{"compound": "•N≡Ga3 center near the interface of Al2SiO5 on GaN(0001)", "system": "1.1 Å into the GaN from interface 2, the N face, (000-1), of GaN against Al2SiO5, total charge +1, reaction: among the atoms of N-H + H on an anion, a step that breaks N-H and O-H and forms N-H and O-H", "method": "DFT-HSE06", "remark": "one path at one site in one model; a more direct path may be much lower; more than one step, with one saddle converged; not checked against measurements", "transition state (TS) energy with the zero set at the non-interacting neutral dangling bond, gas-phase H2 and GaN valence-band-edge hole [eV]": -2.56}